Compound & Space group & Theory & Remark & Cell volume per atom [Å³ per atom] \\
\hline
Na3Fe3NiO8 & R-3m & DFT (PBEsol) & doubtful & 9.9 \\
TiSi & #216 & DFT (PBEsol) & - & 23.4 \\